* orthorhombic tridymite (silica) (space group C222_1), (110)-oriented surface, 8.7-Å-thick slab: DFT (PBEsol) electron affinity χ 3.1 eV; vs experiment: SiO2 (amorphous): electron affinity 0.9 eV (300 K, approximate)
* rhombohedral MnGeCl6 (space group R3), two-dimensional structure, layer number N = 1: rev-vdW-DF2 electron affinity χ 5.6 eV
* orthorhombic tungsten dioxydibromide (space group Pmma), two-dimensional structure, 2L: HSE06@PBE electron affinity χ 5.7 eV
* trigonal In2PSb (space group P3m1), (11-20)-oriented surface, 6.7-Å-thick slab: HSE06+D3(BJ) electron affinity χ 4.1 eV
* tetragonal Sn4PbSe5 (space group I4/mmm), (110)-oriented surface, 6.0-Å-thick slab: rVV10 electron affinity χ 3.4 eV
* monoclinic Al2In2BAs5 (space group Cm), (010)-oriented surface, 6.0-Å-thick slab: HSE06@PBE electron affinity χ 4.6 eV
* orthorhombic disilicon dinitride oxide (space group Cmc2_1), (010)-oriented surface, 8.3-Å-thick slab: DFT (PBEsol) electron affinity χ 3.1 eV
* orthorhombic Zn2MgTe3 (space group Imm2), (100)-oriented surface, 4.4-Å-thick slab: DFT (LDA) electron affinity χ 3.3 eV
* trigonal Ga2SiTe (space group P3m1), (11-20)-oriented surface, 6.2-Å-thick slab: HSE06+D3(BJ) electron affinity χ 4.3 eV
* orthorhombic PbSnGe2 (space group Pmn2_1), (100)-oriented surface, 4.4-Å-thick slab: rev-vdW-DF2 electron affinity χ 4.3 eV
* orthorhombic TiGeO4 (space group Cmmm), (010)-oriented surface, 9.6-Å-thick slab: PW91 electron affinity χ 6.7 eV
* monoclinic Ge2SiN4 (space group P2_1/m), (010)-oriented surface, 7.6-Å-thick slab: HSE06@PBE electron affinity χ 4.6 eV